Crystal & Symmetry & Case & Theory & Result \\
\hline
diamond cubic Si & Fd-3m & Ga on Si's site next to interstitial C & r2SCAN & binding energy (positive if they attract) (Ga_Si(-1) + C_i(+1) → Ga_Si–C_i(0)) 0.79 eV; binding energy (positive if they attract) (Ga_Si(-1) + C_i(0) → Ga_Si–C_i(-1)) 0.36 eV \\
Y2Mo3O12 (yttrium molybdate) & #113 & cobalt at the molybdenum position (Co_{Mo}), Wyckoff position 4e at (0.21, 0.71, 0.64) & HSE06 & transition level above valence band (+1/0) 1.02 eV; transition level below conduction band (+1/0) 4.00 eV; transition level above valence band (0/-1) 1.73 eV; transition level below conduction band (0/-1) 3.29 eV; transition level above valence band (-1/-2) 2.62 eV; transition level below conduction band (-1/-2) 2.40 eV \\